α-cristobalite SiO2(101) with 4.9 single silanols per nm², reaction O-SiHCl2* + H → O-SiHCl* + HCl (ligand's removal by a hydrogen atom; following O-H* + SiHCl3 → O-SiHCl2* + HCl; the grafted Si is bonded to one O of the surface), 1.63 nm² cell by r2SCAN+rVV10 (remark: not checked against measurements) => activation barrier (from the adsorbed state) 0.64 eV, transition-state energy (relative to the separated reactants) 0.56 eV, reverse barrier (from the adsorbed products) 0.60 eV, overall barrier (largest rise from any state to a later one, desorption included) 0.64 eV
a-Al2O3 with an OH site density of 7.2 sites/nm², reaction imidazole → N2C3H3* + H* (by N-H scission), in-plane cell area 1.11 nm² by optB88-vdW//r2SCAN+rVV10 (remark: r2SCAN+rVV10 missed its lab check on barriers; one patch of a glass that a learned potential made; the slab has a lower form) => activation barrier (from the adsorbed state) 1.84 eV, transition-state energy (relative to the separated reactants) 0.25 eV
otherwise H-passivated Si(110) surface, reaction SiH3Cl(g) → SiH2Cl* + H* (dissociative adsorption) at two bonded surface atoms (bare Si and bare Si), in-plane supercell area 1.25 nm² by RPBE//r2SCAN+rVV10 (remark: r2SCAN+rVV10 missed its lab check on barriers) => activation barrier (from the adsorbed state) 0.19 eV, transition-state energy (relative to the separated reactants) 0.32 eV, reverse barrier 1.95 eV, overall barrier (largest rise from any state to a later one) 0.32 eV
Cu2O(100) with a bridging OH density of 5.6 nm⁻², as a model of the native oxide on Cu, reaction OH* + Hacac → acac* + H2O (Hacac = acetylacetone (enol)), in-plane cell area 1.43 nm² by rev-vdW-DF2//r2SCAN+rVV10 (remark: r2SCAN+rVV10 missed its lab check on barriers) => activation barrier (from the adsorbed state) 0.83 eV, transition-state energy (relative to the separated reactants) 0.08 eV
SrF2(111) surface, ligand transfer F* + Si(CH3)4 → CH3* + SiF(CH3)3, which hands CH3 to a top Sr atom (originally bonded to 7 F), 1.29 nm² slab cell by RPBE//r2SCAN+rVV10 (remark: r2SCAN+rVV10 missed its lab check on barriers) => activation barrier (from the adsorbed state) 2.96 eV, transition-state energy (relative to the separated reactants) 3.14 eV, reverse barrier (from the adsorbed products) 1.44 eV, overall barrier (largest rise from any state to a later one, desorption included) 3.14 eV
amorphous WO3 with 4.1 OH per nm² (a model of tungsten's native oxide), reaction OH* + AcOH → OAc* + H2O (AcOH = acetic acid), 1.46 nm² cell by r2SCAN+rVV10 (remark: this method missed its lab check on barriers; from a constrained structure, not a true saddle; one patch of a glass that a learned potential made) => activation barrier (from the adsorbed state) 1.20 eV, transition-state energy (relative to the separated reactants) 0.06 eV
amorphous HfO2 with 6.7 OH per nm², reaction MoCl5 → MoCl4* + Cl* at a full inhibitor layer of aniline (bound by aniline + OH* → C6H6N* + H2O; 4.2 per nm²), 1.19 nm² cell by r2SCAN+rVV10 (remark: not checked against measurements; an unconfirmed saddle; one patch of a glass that a learned potential made; the adsorbed precursor is ionized, so this holds only at about one per cell) => activation barrier (from the adsorbed state) 1.72 eV
amorphous Si2N2O with 1.7 NH2, 3.4 OH and 3.4 NH per nm², reaction NH2* + BuSH → SBu* + NH3 (BuSH = butanethiol), 1.18 nm² cell by optB88-vdW//r2SCAN+rVV10 (remark: r2SCAN+rVV10 missed its lab check on barriers; its edge-sharing tetrahedra may be unusually reactive; one patch of a glass that a learned potential made; the slab has a lower form) => activation barrier (from the adsorbed state) 1.10 eV, transition-state energy (relative to the separated reactants) 0.25 eV
clean (100) surface of TiN, reaction Mo(PhEt)2 → Mo(PhEt)* + PhEt* (Mo(PhEt)2 = bis(ethylbenzene)molybdenum) at a full inhibitor layer of pyridine (bound by pyridine → C5H4N* + ½ H2; 4.5 per nm²), in-plane cell area 1.78 nm² by rev-vdW-DF2//r2SCAN+rVV10 (remark: not checked against measurements; from a constrained structure, not a true saddle; its electronic state is in doubt) => activation barrier (from the adsorbed state) 8.68 eV
amorphous Si3N4 with 4.3 NH2 and 4.3 NH per nm², reaction N-H* + SiHCl3 → N-SiCl3* + H2, 1.16 nm² cell by optB88-vdW//r2SCAN+rVV10 (remark: r2SCAN+rVV10 missed its lab check on barriers; includes a surface proton's move; its edge-sharing tetrahedra may be unusually reactive; one patch of a glass that a learned potential made; other bonds change too; the slab has a lower form) => activation barrier (from the adsorbed state) 0.95 eV
hydrogen-passivated (2×1) reconstruction of the silicon (001) surface, outside the reaction site, reaction SiH2Cl2(g) → SiH2Cl* + Cl* (dissociative adsorption) at neighbouring atoms of two dimers in one row (bare Ge and bare Ge), in-plane supercell area 2.36 nm² by RPBE//r2SCAN+rVV10 (remark: r2SCAN+rVV10 missed its lab check on barriers; a barrierless path may exist) => activation barrier (from the adsorbed state) 0.37 eV, transition-state energy (relative to the separated reactants) 0.42 eV, reverse barrier 1.48 eV, overall barrier (largest rise from any state to a later one) 0.42 eV
amorphous InGaZnO4 surface bearing 6.9 OH groups per nm², reaction O-H* + O-W(NtBu)2(NMe2)* → (O)2W(NtBu)2* + HNMe2 (later ligand exchange; following O-H* + W(NtBu)2(NMe2)2 → O-W(NtBu)2(NMe2)* + HNMe2; the grafted W is bonded to one O and one OH of the surface), in-plane supercell area 1.16 nm² by RPBE//r2SCAN+rVV10 (remark: r2SCAN+rVV10 missed its lab check on barriers; one patch of a glass that a learned potential made) => activation barrier 1.03 eV, reverse barrier (from the adsorbed products) 0.34 eV
(0001) face of 4H-SiC with a single hydrogen atom on every outermost silicon, reaction Si-H* + MoO2Cl2 → Si-(MoO2Cl2·H)*, in-plane cell area 0.98 nm² by r2SCAN+rVV10 (remark: this method missed its lab check on barriers; on the hexagonally stacked one of this polytype's two terraces) => activation barrier (from the adsorbed state) 1.11 eV, transition-state energy (relative to the separated reactants) 0.81 eV
adsorbate-free Ge(001)-(2×1), reaction H2O(g) → OH* + H* (dissociative adsorption) at neighbouring atoms of two dimers in one row (bare Ge and bare Ge), in-plane supercell area 2.56 nm² by rev-vdW-DF2//r2SCAN+rVV10 (remark: r2SCAN+rVV10 missed its lab check on barriers) => activation barrier (from the adsorbed state) 0.77 eV, transition-state energy (relative to the separated reactants) 0.29 eV, reverse barrier 1.01 eV
bare W(110) surface, reaction C2H3O2* + NH3 → AcOH + NH2* at a full inhibitor layer of acetic acid (bound by AcOH → C2H3O2* + ½ H2; 7.4 per nm²), in-plane cell area 1.48 nm² by r2SCAN+rVV10 (remark: this method missed its lab check on layers' densities and losses) => activation barrier (from the adsorbed state) 1.57 eV, transition-state energy (relative to the separated reactants) 1.37 eV, reaction energy (from the separated reactants to the adsorbed products) 1.09 eV, reaction energy (from the separated reactants to the separated products) 1.93 eV, reaction energy (from the separated reactants to the separated products, with the surface annealed) 1.15 eV, desorption energy of the gaseous product 0.84 eV
clean Si(001)-2×1 at an in-plane strain of −3.0%, reaction Te (adatom) + Si (top layer) → Te (top layer) + Si (adatom) (an adatom's exchange into the top layer), in-plane supercell area 2.22 nm² by RPBE//r2SCAN+rVV10 (remark: not checked against measurements) => activation barrier 1.66 eV, reverse barrier 0.69 eV